InAlS$_2$ (indium aluminum sulfide) in I4/mcm, #140, (100) face, thickness t = 3.9 Å
functional: GGA-PBEsol
computed band gap: 0.45 eV

KYO$_2$ (potassium yttrium oxide) in P6$_3$/mmc, #194, (11-20) face, thickness t = 5.1 Å
functional: r²SCAN
ionization potential: 3.17 eV